First-principles data

compound  method  remark  0 K thermochemical limit for the reaction [eV]
gas-phase dissociative ionization e⁻ + Hf(SiMe3)(OMe)3 → Hf(OMe)3 + SiMe3⁺ + 2 e⁻  ωB97M-V//ωB97X-D3(BJ)  not checked against measurements  8.93